| Compound | Symmetry | Functional | Bulk elastic modulus [GPa] |
|---|---|---|---|
| orthorhombic LiAc2Ge3 | Fmmm, #69 | r2SCAN+rVV10 | 65 |
| monoclinic Li6Mn2O7 | C2/c, #15 | r2SCAN+U | 128 |
| MgTe | F-43m | DFT-r2SCAN | 37 |
| Zr3ON | C2/m | DFT-r2SCAN | 187 |